First-principles data

## Ag1 Bi1 Te2 in I-42d
PBEsol+D3 results
heat of formation: 0.09 eV/atom